Computed values

Within HSE, C1 Ga1 Re2 in P6_3/mmc, #194 is found to have a calculated Eg of 0.00 eV. zeta-FeZn13 was studied in SCAN, where its D(E) averaged from about 0.4 eV below to about 0.4 eV above EF equals 0.264 states/eV per atom.